{"compound": "La₃Rh₄Ge₄", "space_group": "Immm, #71", "system": "r²SCAN geometry, a < b < c setting", "method": "r²SCAN + SOC", "Sharvin conductance per unit area through the (111) plane [×10¹⁵ S/m²]": 0.362}
{"compound": "Nb₅B₆", "space_group": "Cmmm, #65", "system": "axes labelled so that a is shorter than b", "method": "r²SCAN + SOC", "remark": "not checked against measurements", "Sharvin conductance per unit area through the (001) plane [×10¹⁵ S/m²]": 0.561, "Sharvin conductance per unit area through the (100) plane [×10¹⁵ S/m²]": 0.621, "Sharvin conductance per unit area through the (010) plane [×10¹⁵ S/m²]": 0.576, "Sharvin conductance per unit area through the (110) plane [×10¹⁵ S/m²]": 0.622, "Sharvin conductance per unit area through the (101) plane [×10¹⁵ S/m²]": 0.579, "Sharvin conductance per unit area through the (011) plane [×10¹⁵ S/m²]": 0.561}
{"compound": "Ta₃B₄", "space_group": "Immm, #71", "method": "RPBE", "remark": "not checked against measurements", "Sharvin conductance per unit area through the (111) plane [×10¹⁵ S/m²]": 0.712, "average Sharvin conductance per unit area over all plane orientations [×10¹⁵ S/m²]": 0.700}
{"compound": "D1a WNi₄", "method": "r2SCAN", "remark": "not checked against measurements", "Sharvin conductance per unit area through the (001) plane [×10¹⁵ S/m²]": 0.754, "Sharvin conductance per unit area through the (100) plane [×10¹⁵ S/m²]": 0.543, "Sharvin conductance per unit area through the (110) plane [×10¹⁵ S/m²]": 0.545, "Sharvin conductance per unit area through the (101) plane [×10¹⁵ S/m²]": 0.700, "Sharvin conductance per unit area through the (111) plane [×10¹⁵ S/m²]": 0.675, "average Sharvin conductance per unit area over all plane orientations [×10¹⁵ S/m²]": 0.618}
{"compound": "LaCu₂Si₂", "space_group": "I4/mmm, #139", "method": "r²SCAN + SOC", "remark": "not checked against measurements", "Sharvin conductance per unit area through the (001) plane [×10¹⁵ S/m²]": 0.508, "Sharvin conductance per unit area through the (100) plane [×10¹⁵ S/m²]": 0.481, "Sharvin conductance per unit area through the (110) plane [×10¹⁵ S/m²]": 0.454, "Sharvin conductance per unit area through the (101) plane [×10¹⁵ S/m²]": 0.490, "Sharvin conductance per unit area through the (111) plane [×10¹⁵ S/m²]": 0.465, "average Sharvin conductance per unit area over all plane orientations [×10¹⁵ S/m²]": 0.493}